Computed values

| formula | space group | system | theory | result |
|---|---|---|---|---|
| iron cobalt boride FeCoB | Fmmm | sheared by +1.5% between the [010] and [100] axes | PBEsol | mean distance to the nearest neighbour 2.100 Å; shortest distance from Fe to its first shell of neighbours 2.138 Å; longest distance from Fe to its first shell of neighbours 2.656 Å |
| Mn3Co2Ni intermetallic | P4/mmm | +1.6% biaxial (001) strain at constant perpendicular cell length | PBE | mean distance to the nearest neighbour 2.515 Å; shortest distance from Ni to its first shell of neighbours 2.545 Å; longest distance from Ni to its first shell of neighbours 2.545 Å |
| ruthenium cobalt nickel germanide RuCoNiGe6 | P3m1 | sheared by +5.4% between the [1-100] and [0001] axes | PBEsol | mean distance to the nearest neighbour 2.427 Å; shortest distance from Ru to its first shell of neighbours 2.470 Å; longest distance from Ru to its first shell of neighbours 2.593 Å |
| tin oxide SnO | - | two-dimensional structure, ε_biax = +0.5% in plane | LDA | mean distance to the nearest neighbour 2.117 Å; height between the outermost atoms 2.682 Å; shortest distance from O to its first shell of neighbours 2.117 Å; longest distance from O to its first shell of neighbours 2.159 Å |
| calcium zirconium oxide Ca3Zr2O7 | I4/mmm | lattice fixed to that of Sr3Zr2O7 | PBE | mean distance to the nearest neighbour 2.196 Å; mean distance from the Ca site to its first shell of neighbours 2.871 Å |
| WHfS4 | P-6m2 | on the lattice of WVS4 | PBE+D3(BJ) | mean distance to the nearest neighbour 2.434 Å; mean distance from the Hf site to its 6 nearest neighbours 2.468 Å |
| tantalum tungsten molybdenum carbide TaW2Mo2C5 | P3m1 | sheared by +3% between the [0001] and [1-100] axes | r2SCAN | mean distance to the nearest neighbour 2.170 Å; shortest distance from Ta to its first shell of neighbours 2.215 Å; longest distance from Ta to its first shell of neighbours 2.317 Å |
| MoSSe | - | two-dimensional structure, uniaxial strain εyy = +0.5%, y in-plane and ⊥ shortest lattice vector | PBEsol | mean distance to the nearest neighbour 2.435 Å; height between the outermost atoms 3.220 Å; shortest distance from S to its first shell of neighbours 2.397 Å; longest distance from S to its first shell of neighbours 2.401 Å; transverse strain in the plane -0.108 % |